(010)-oriented ScHf2NiCu2Al3 surface [Amm2, No. 38], 11.1-Å-thick slab | PBEsol | calculated band gap 0.00 eV
BaIrNiAs2 [I-4m2], (100) surface, 10.0 Å film | rev-vdW-DF2 | calculated band gap 0.00 eV
(110)-oriented ScZr4Ru5 surface [P4/mmm, No. 123], 6.8-Å-thick slab | HSE06 | calculated band gap 0.00 eV
(001)-oriented Ni4Al surface [I4/m, No. 87], 7.1-Å-thick slab | HISS | calculated band gap 0.00 eV
NiCuAl [Cmcm], (001) surface, 9.5 Å film | LDA | calculated band gap 0.00 eV
Ag4Hg2Sn2SOTe6 [Cm, No. 8] | SCAN+rVV10 (remark: doubtful: the gap is so narrow that the bands may be crossed or inverted) | calculated band gap 0.09 eV
CaPS3 [R-3, No. 148], sheet, 2 monolayers | HISS | calculated band gap 4.45 eV
MgCu3Zn2, (10-10) film, about 11 Å thick, with Ag for the outermost Cu | HSE06 | calculated band gap 0.00 eV